According to transition-state theory with Eckart tunneling on CCSD(T)//ωB97X-D3(BJ), the bimolecular gas-phase insertion step SiH2 + RhH(CO)4 → Rh(SiH3)(CO)4 (remark: the same calculation in ωB97M-V missed its lab check on rates; a lower saddle may exist; overstated, as the saddle lies below the reactants; may be far slower at low pressure; its basis overbinds saddles with such heavy atoms, so the barrier is probably too low) has a log10 of the high-pressure-limit rate constant (cm³ molecule⁻¹ s⁻¹) at 100 °C of -9.4, a log10 of the high-pressure-limit rate constant (cm³ molecule⁻¹ s⁻¹) at 200 °C of -9.6, a log10 of the high-pressure-limit rate constant (cm³ molecule⁻¹ s⁻¹) at 300 °C of -9.9 and a log10 of the high-pressure-limit rate constant (cm³ molecule⁻¹ s⁻¹) at 400 °C of -10.3.